{"compound": "Pb2NbO4", "space_group": "I4/mmm, tetragonal", "method": "rev-vdW-DF2", "theoretical band gap [eV]": 0.00}
{"compound": "RbKH2I4", "space_group": "I4, tetragonal", "method": "HSE06 hybrid DFT", "theoretical band gap [eV]": 4.69}